Calculated properties

According to r2SCAN meta-GGA, ZrFeSn<sub>2</sub> (P4/nmm, #129) has a cohesive energy of 4.42 eV/atom.
According to r2SCAN meta-GGA, InGe2 (P-3m1) has a cohesive energy of 3.37 eV/atom and a states at Fermi level of 0.17 per eV per atom.
At the r2SCAN meta-GGA level, FeNi<sub>2</sub>Ge<sub>3</sub> (Pnma, #62) shows a cohesive energy of 4.41 eV/atom and a states at Fermi level of 0.393 per eV per atom.
According to r2SCAN meta-GGA, MgSc<sub>2</sub>NbO<sub>5</sub>N (P1, #1) has a cohesive energy of 6.58 eV/atom.